Calculated properties

* monoclinic HfO2 [P2_1/c], tin-on-hafnium substitution (SnHf), M_tot = 1 μ_B at q = +1, M_tot = 0 μ_B at q = 0: HSE06 mass-weighted displacement ΔQ between the charge states (+1/0) 3.10 amu^½ Å, largest displacement of an atom between the charge states (+1/0) 0.15 Å